First-principles data

initially clean, siloxane-terminated α-quartz SiO2(0001) surface after adsorption of 2.8 HBr molecules per nm², surface area of 1.44 nm² per cell by r2SCAN+rVV10 (remark: a rebuilt layer, which a real surface needn't reach) => mean net atomic charge (Bader) before modification, surface Si that gains 1 added Br neighbors 3.35 e, average Bader charge on surface Si atoms with 1 added Br, after surface modification 3.25 e, initial mean bond distance to back-bonded O neighbours, intact bonds, for surface Si that takes up 1 added Br 1.607 Å, average length of the unbroken Si–O back bonds after surface modification, for surface Si atoms with 1 added Br attached 1.611 Å
hydroxylated anatase TiO2(001) with 4.7 terminal OH/nm² after adsorption of 4.7 HCl/nm², surface area of 1.28 nm² per cell by r2SCAN+rVV10 => mean net atomic charge (Bader) before modification, surface O that gains 1 added H neighbors -1.13 e, average Bader charge on surface O atoms with 1 added H, after surface modification -1.23 e, initial mean bond distance to back-bonded Ti neighbours, intact bonds, for surface O that takes up 1 added H 1.809 Å, average length of the unbroken O–Ti back bonds after surface modification, for surface O atoms with 1 added H attached 2.004 Å
amorphous HfO2, initial OH coverage 6.7 nm⁻², adsorbed HCl amount 3.3 nm⁻², surface area of 1.20 nm² per cell by r2SCAN+rVV10 (remark: a rebuilt layer, which a real surface needn't reach; one patch of a glass that a learned potential made) => Bader charge before modification (mean), lifted surface O bonded to 1 added H -1.34 e, mean q_Bader(O) after modification, lifted surface O bonded to 1 added H atoms -1.31 e, average length of the intact O–Hf back bonds before surface modification (lifted surface O bonded to 1 added H) 2.160 Å, final mean length of the O–Hf back bonds that survive modification, for surface O lifted and bonded to 1 added H 2.258 Å
Si0.5Ge0.5(100)(2×1) with one H on each dimer atom and 4.9 HCl per nm² adsorbed onto it, surface area of 1.23 nm² per cell by r2SCAN+rVV10 (remark: a rebuilt layer, which a real surface needn't reach; one random arrangement of the alloy) => Bader charge before modification (mean), lifted surface Si bonded to 3 added Cl 0.96 e, mean q_Bader(Si) after modification, lifted surface Si bonded to 3 added Cl atoms 2.26 e, average length of the intact Si–Ge back bonds before surface modification (lifted surface Si bonded to 3 added Cl) 2.443 Å, final mean length of the Si–Ge back bonds that survive modification, for surface Si lifted and bonded to 3 added Cl 2.371 Å